At the EAM (force field) level, Ag10FeCu5 in P4mm (middle pair) shows an interaction energy of the pair (negative for attraction) of -0.019 eV.

At the LDA level, a two-dimensional structure of Ge9S9AsSe8 (far pair) (remark: doubtful: it includes the strain energy of another functional's geometry) shows an interaction energy of the pair (negative for attraction) of -0.859 eV.

At the PBEsol+D3 level, Cd6Hg12Zn3Te19I2 in Cm (close pair) (remark: doubtful: it includes the strain energy of another functional's geometry) shows an interaction energy of the pair (negative for attraction) of 0.521 eV.

According to HSE06, Nb9AlB17 in C2/m (close pair) (remark: doubtful: it includes the strain energy of another functional's geometry) has an interaction energy of the pair (negative for attraction) of 0.370 eV.

According to MS0, InAlGa6Sb8 in Fmm2 (far pair) (remark: doubtful: it includes the strain energy of another functional's geometry) has an interaction energy of the pair (negative for attraction) of -0.002 eV.

According to PET-OMat-S (machine-learned potential), Be6Cd2Zn4Te11Br in Cm (close pair) has an interaction energy of the pair (negative for attraction) of 0.278 eV.

At the SevenNet-l3i5 (machine-learned potential) level, Ta2Sn4Pt2PSe15 in Pm (middle pair) (remark: doubtful: it includes the strain energy of another functional's geometry) shows an interaction energy of the pair (negative for attraction) of -0.032 eV.

According to PET-OMat-S (machine-learned potential), Ga2Al5SiP2Sb6 in P1 (far pair) has an interaction energy of the pair (negative for attraction) of 0.188 eV.

According to r²SCAN+rVV10, La6Pd12PtZn4 in Amm2 (close pair) (remark: doubtful: it includes the strain energy of another functional's geometry) has an interaction energy of the pair (negative for attraction) of 0.599 eV.

At the PBEsol level, SnPd7Te8 in P2/m (middle pair) (remark: doubtful) shows an interaction energy of the pair (negative for attraction) of -0.068 eV.

According to r²SCAN+SOC, TaTi9Rh6 in P4/mmm (middle pair) (remark: doubtful: it includes the strain energy of another functional's geometry) has an interaction energy of the pair (negative for attraction) of 0.044 eV.

According to TM, Ru8PtRh3 in C2 (far pair) (remark: doubtful: it includes the strain energy of another functional's geometry) has an interaction energy of the pair (negative for attraction) of 0.106 eV.